Compound & Functional & Remark & Result \\
\hline
amorphous 66.7Ta$_2$O$_5$·20SiO$_2$·13.3ZnO & r²SCAN+rVV10 & a learned potential made the glass & density 6.875 g/cm³; Young's modulus 94.958 GPa; mean coordination of the cations 5.328; mean bond length 1.926 Å; formation energy -2.950 eV/atom \\
amorphous 35.1Al$_2$O$_3$·64.9HfO$_2$ & r²SCAN+rVV10 & a learned potential made the glass & density 6.742 g/cm³; Young's modulus 159.952 GPa; mean coordination of the cations 5.511; mean bond length 1.979 Å; formation energy -3.480 eV/atom \\
amorphous 59.7ZnO·29.8MgO·10.5Al$_2$O$_3$ & r²SCAN+rVV10 & a learned potential made the glass & density 4.33 g/cm³ \\
a-Si$_6$Se$_{94}$ & r²SCAN+rVV10 & a learned potential made the glass & density 4.06 g/cm³ \\
amorphous 91.9HfO$_2$·8.1Al$_2$O$_3$ & r²SCAN+rVV10 & a learned potential made the glass & density 8.782 g/cm³; Young's modulus 158.230 GPa; mean coordination of the cations 6.186; mean bond length 2.077 Å; formation energy -3.665 eV/atom \\
amorphous 94.2TiO$_2$·5.8Nb$_2$O$_5$ & r²SCAN+rVV10 & a learned potential made the glass & density 3.99 g/cm³ \\
amorphous 88HfO$_2$·4.7Al$_2$O$_3$·7.3ZrO$_2$ & r²SCAN+rVV10 & a learned potential made the glass & density 8.852 g/cm³; Young's modulus 151.201 GPa; mean coordination of the cations 6.302; mean bond length 2.087 Å; formation energy -3.683 eV/atom \\
a-Al$_{0.56}$Si$_{0.44}$O$_{0.79}$N$_{0.62}$ & r²SCAN+rVV10 & a learned potential made the glass & density 3.01 g/cm³ \\
a-Ge$_{17}$Sb$_{33}$S$_{50}$ & r²SCAN+rVV10 & a learned potential made the glass & density 4.11 g/cm³ \\
amorphous 69.3TiO$_2$·17.6Ta$_2$O$_5$·13.1La$_2$O$_3$ & r²SCAN+rVV10 & a learned potential made the glass & density 5.762 g/cm³; Young's modulus 100.358 GPa; mean coordination of the cations 6.162; mean bond length 2.107 Å; formation energy -3.346 eV/atom \\
amorphous 7.3Bi$_2$O$_3$·4.5Al$_2$O$_3$·88.3TeO$_2$ & r²SCAN+rVV10 & a learned potential made the glass & density 5.82 g/cm³ \\
amorphous Si57Ca43 oxynitride with 31% N & r²SCAN+rVV10 & a learned potential made the glass & density 2.89 g/cm³ \\
amorphous Ta51Si31Ti10Ga8 oxide & r²SCAN+rVV10 & a learned potential made the glass & density 5.422 g/cm³; Young's modulus 84.401 GPa; mean coordination of the cations 4.880; mean bond length 1.851 Å; formation energy -2.946 eV/atom \\
amorphous 49.1Al$_2$O$_3$·22.7Na$_2$O·10P$_2$O$_5$·18.2SiO$_2$ & r²SCAN+rVV10 & a learned potential made the glass & density 2.67 g/cm³ \\
amorphous 64.5SiO$_2$·29B$_2$O$_3$·6.5TiO$_2$ & r²SCAN+rVV10 & a learned potential made the glass; the cells have voids & density 2.11 g/cm³ \\
a-Zr$_{0.49}$Y$_{0.31}$Hf$_{0.2}$O$_{1.556}$N$_{0.192}$ & r²SCAN+rVV10 & a learned potential made the glass & density 6.100 g/cm³; Young's modulus 123.461 GPa; mean coordination of the cations 6.259; mean bond length 2.188 Å; formation energy -3.485 eV/atom \\
a-Al$_{0.76}$Hf$_{0.17}$Si$_{0.07}$O$_{1.433}$N$_{0.125}$ & r²SCAN+rVV10 & a learned potential made the glass & density 4.56 g/cm³ \\
amorphous 36.1Al$_2$O$_3$·29.9BaO·17.7HfO$_2$·16.3SrO & r²SCAN+rVV10 & a learned potential made the glass & density 4.74 g/cm³ \\
amorphous 75SiO$_2$·20.8ZrO$_2$·4.2B$_2$O$_3$ & r²SCAN+rVV10 & a learned potential made the glass & density 2.641 g/cm³; Young's modulus 57.498 GPa; mean coordination of the cations 4.160; mean bond length 1.708 Å; formation energy -3.035 eV/atom \\
Co$_{66}$Ta$_{17}$Ga$_6$B$_{11}$ metallic glass & DFT (r2SCAN) & a learned potential made the glass & density 10.771 g/cm³; mean coordination 12.195; mean bond length 2.535 Å; formation energy -0.013 eV/atom \\
a-Si$_{0.51}$Al$_{0.49}$O$_{1.457}$N$_{0.199}$ & r²SCAN+rVV10 & a learned potential made the glass & density 2.72 g/cm³ \\
amorphous 67.5ZnO·14.5Ga$_2$O$_3$·6In$_2$O$_3$·12SnO$_2$ & r²SCAN+rVV10 & a learned potential made the glass & density 5.916 g/cm³; Young's modulus 110.122 GPa; mean coordination of the cations 4.677; mean bond length 2.003 Å; formation energy -1.730 eV/atom \\
amorphous Sb60Se40 & r²SCAN+rVV10 & a learned potential made the glass & density 5.70 g/cm³ \\
amorphous Sn57In20Ga14Zn9 oxide & r²SCAN+rVV10 & a learned potential made the glass & density 6.54 g/cm³ \\